DFT results

- FePt₅Ag₂ (space group I4/mmm): r2SCAN meta-GGA mean interband ε2 from 800 to 2500 nm 63
- Hf4C3As (space group P63/mmc): r2SCAN meta-GGA states at Fermi level with spin-orbit coupling 0.20 per eV per atom
- CoPt₂Zn (space group Pmmm): r2SCAN meta-GGA reflectance (450 nm) 57 %, reflectance (550 nm) 56 %, reflectance (633 nm) 56 %, reflectance (650 nm) 56 %
- Ti₃NbAl₂ (space group P3̄m1): r2SCAN meta-GGA unscreened plasma energy of free electrons 2.87 eV, least unscreened plasma energy over polarisations 2.67 eV, lowest plasmon 17.13 eV, sunlight absorbed by an opaque piece 44 %, daylight through a 10 nm film 20 %, width of hyperbolic range 0.00 eV
- C₁₅H₁₁BrF₃NO₂S (space group P2₁): r2SCAN+rVV10 nearest neighbours (C–H) 1.08 Å, nearest neighbours (C–F) 1.33 Å, nearest neighbours (C–O) 1.35 Å, nearest neighbours (C–C) 1.37 Å, nearest neighbours (O–N) 1.44 Å, nearest neighbours (C–S) 1.72 Å
- CrSiSe₃ (space group R3̄): r2SCAN+rVV10 field gradient Vzz (Se) 20.3 ×10²¹ V/m², field gradient's asymmetry (Se) 0.30
- NaLiZnF₄ (space group Cmcm): HSE06 hybrid DFT calculated band gap 7.32 eV
- CrTi3Se6 (space group R-3): r2SCAN meta-GGA states at the Fermi level per eV per atom of its element (Cr 3d) 0.47, states at the Fermi level per eV per atom of its element (Ti 3d) 1.16, states at the Fermi level per eV per atom of its element (Se 4p) 0.11